According to a search for surface states (r2SCAN), h-InYO₃ has a calculated extension of empty surface states into the gap from the conduction band edge of 0.02 eV, a calculated extent of occupied surface states into the band gap of 0.13 eV and a calculated energy range of the band gap covered by surface states of 0.15 eV.